{"compound": "CeCuSnH", "space_group": "P-3m1", "method": "r2SCANh", "calculated VBM–CBM gap [eV]": 0.5}